DFT results

We ran BEEF-vdW + harmonic transition-state theory on rescaled rev-vdW-DF2 geometries and vibrations on inward fluorine diffusion at ZrSi₂(021) (Si-terminated) (axes c < a < b, 1.6 F atoms/nm², from its most stable site on the surface to that up to 2.58 Å deep) (remark: not checked against measurements) and found that its log10 of the rate coefficient in 1/s at 200 °C is -18.4, its log10 of the rate coefficient in 1/s at 300 °C is -13.0 and its log10 of the rate coefficient in 1/s at 400 °C is -9.2.

When inward diffusion of B at the Si/Ti-terminated C54-TiSi2(131) surface (axes a < b < c, 1.4 B atoms/nm², from its most stable site up to 2.15 Å deep to that 2.15 to 4.3 Å deep) is calculated with RPBE + harmonic transition-state theory on rescaled rev-vdW-DF2 geometries and vibrations (remark: not checked against measurements; the saddle leads to a state with a displaced host atom), the log10 of the rate coefficient in 1/s at 200 °C is 0.6, the log10 of the rate coefficient in 1/s at 300 °C is 2.8 and the log10 of the rate coefficient in 1/s at 400 °C is 4.3.

When F out-diffusion at the Si/Ti-terminated TiSi(210) surface (axes b < c < a, the most weakly bound atom of an adsorbed layer of 5.1 F atoms/nm² (5 per cell), with the others left on the surface, from its most stable site 2.15 to 4.3 Å deep to that up to 2.15 Å deep) is calculated with BEEF-vdW + harmonic transition-state theory on rescaled rev-vdW-DF2 geometries and vibrations (remark: not checked against measurements), the log10 of the rate coefficient in 1/s at 200 °C is 3.8, the log10 of the rate coefficient in 1/s at 300 °C is 5.4 and the log10 of the rate coefficient in 1/s at 400 °C is 6.5.

We ran transition-state theory on r2SCAN+rVV10 on the reaction Si-Si + HCl → Si-Cl + H-Si of one molecule with one Si-Si bond in amorphous SiOₓ with x = 1.75 (modelled as Si40O70) (at one 2.35 Å bond picked for a low transition state, with the attacked Si bonded to 3 O and 1 Si, and the leaving Si to 3 O and 1 Si at angles of 105°, 112° and 116° to the bond) (remark: not checked against measurements; the glass is a bond-switching model; other bonds change too; may be several orders of magnitude too high; no tunnelling or back reaction) and found that its log10 of the rate constant in s⁻¹ from the pre-reaction complex at 25 °C is -10.9 and its log₁₀ of the pseudo-first-order rate constant per bond in s⁻¹, in equilibrium with gas at 1 bar and 25 °C is -11.0.

We ran transition-state theory on r2SCAN+rVV10 on the reaction Si-O + HCl → Si-Cl + H-O of one molecule with one Si-O bond in amorphous SiOCN (hydrogen content 11 at.%, cell composition Si₄₀O₄₀N₁₈C₁₀H₁₄) (at one 1.62 Å bond picked for a low transition state, with the attacked Si bonded to 3 O and 1 N, and the leaving O to 2 Si at an angle of 111° to the bond) (remark: not checked against measurements; the glass is a bond-switching model; may be several orders of magnitude too high; rough, as the saddle's unstable mode wasn't resolved; the attacked bond doesn't fully break; no tunnelling or back reaction) and found that its log10 of the rate constant in s⁻¹ from the pre-reaction complex at 25 °C is -5.1 and its log₁₀ of the pseudo-first-order rate constant per bond in s⁻¹, in equilibrium with gas at 1 bar and 25 °C is -5.9.

When Cl diffusion into the Al-terminated γ-TiAl(110) surface (indices of the four-atom cell, 1.5 Cl atoms/nm², from its most stable site on the surface to that up to 2.15 Å deep) is calculated with BEEF-vdW + harmonic transition-state theory on rescaled rev-vdW-DF2 geometries and vibrations (remark: not checked against measurements; the saddle leads to a state with a displaced host atom), the log10 of the rate coefficient in 1/s at 200 °C is -34.6, the log10 of the rate coefficient in 1/s at 300 °C is -26.5 and the log10 of the rate coefficient in 1/s at 400 °C is -20.8.

When outward diffusion of F at the Si/Ti-terminated Ti5Si3(0001) surface (the most weakly bound atom of an adsorbed layer of 4.2 F atoms/nm² (2 per cell), with the others left on the surface, from its most stable site up to 2.15 Å deep to that on the surface) is calculated with r2SCAN+rVV10 + harmonic transition-state theory on rescaled rev-vdW-DF2 geometries and vibrations (remark: not checked against measurements; the slab may have a lower magnetic state; run without spin, though it may be magnetic; the saddle leads to a state with another adatom moved), the log10 of the rate coefficient in 1/s at 200 °C is 1.2, the log10 of the rate coefficient in 1/s at 300 °C is 3.2 and the log10 of the rate coefficient in 1/s at 400 °C is 4.6.

We ran RPBE + harmonic transition-state theory on rescaled rev-vdW-DF2 geometries and vibrations on O out-diffusion at the Co/Si-terminated CoSi(100) surface (the most weakly bound atom of an adsorbed layer of 10.3 O atoms/nm² (8 per cell), with the others left on the surface, from its most stable site up to 2.15 Å deep to that on the surface) (remark: not checked against measurements; the highest saddle may be that of a move along the surface; the saddle leads to a state with another adatom moved) and found that its log10 of the rate coefficient in 1/s at 200 °C is 10.6, its log10 of the rate coefficient in 1/s at 300 °C is 11.1 and its log10 of the rate coefficient in 1/s at 400 °C is 11.4.

When hydrogen diffusion from below toward the Cu(100) surface (the most weakly bound atom of an adsorbed layer of 15.4 H atoms/nm² (9 per cell), with the others left on the surface, from its most stable site up to 2.15 Å deep to that on the surface, no tunneling) is calculated with r2SCAN+rVV10 + harmonic transition-state theory on rescaled rev-vdW-DF2 geometries and vibrations (remark: not checked against measurements; a host atom moved far off its site; metastable, as a structure with another adatom moved lies lower; rough, as the saddle is mainly a motion of other atoms; the saddle leads to a state with another adatom moved), the log10 of the rate coefficient in 1/s at 200 °C is 8.8, the log10 of the rate coefficient in 1/s at 300 °C is 9.5 and the log10 of the rate coefficient in 1/s at 400 °C is 10.0.

When the reaction Ge-Se + HBr → Ge-Br + H-Se of one molecule with one Ge-Se bond in non-crystalline GeSe₂ (at one 2.65 Å bond picked as typical, with the attacked Ge bonded to 3 Se, and the leaving Se to 3 Ge at angles of 97° and 105° to the bond) is calculated with transition-state theory on r2SCAN+rVV10 (remark: not checked against measurements; a learned potential made the glass; may be several orders of magnitude too high; the attacked bond doesn't fully break; no tunnelling or back reaction), the log10 of the rate constant in s⁻¹ from the pre-reaction complex at 25 °C is -3.7 and the log₁₀ of the pseudo-first-order rate constant per bond in s⁻¹, in equilibrium with gas at 1 bar and 25 °C is -12.8.

We ran BEEF-vdW + harmonic transition-state theory on rescaled rev-vdW-DF2 geometries and vibrations on N migration toward the interior of iridium at its stepped (211) surface (the most weakly bound atom of an adsorbed layer of 9.6 N atoms/nm² (7 per cell), with the others left on the surface, from its most stable site up to 2.15 Å deep to that 2.15 to 4.3 Å deep) (remark: not checked against measurements) and found that its log10 of the rate coefficient in 1/s at 200 °C is -4.8, its log10 of the rate coefficient in 1/s at 300 °C is -1.6 and its log10 of the rate coefficient in 1/s at 400 °C is 0.6.